ThTi2O6 (space group C2/c, no. 15), under uniaxial strain of -0.5% in the [010] direction / GGA-PBEsol / low-frequency dielectric constant 33.8
Ga2CS (space group R3m, no. 160), under uniaxial strain of +1% in the [0001] direction / GGA-PBE (remark: doubtful) / low-frequency dielectric constant 12.9
Cu2InGaO4 (space group P-3m1) / GGA-PBEsol (remark: doubtful) / low-frequency dielectric constant 10.1
LiPt2S3 (space group R-3m, no. 166) / GGA-PBEsol (remark: doubtful) / low-frequency dielectric constant 27.7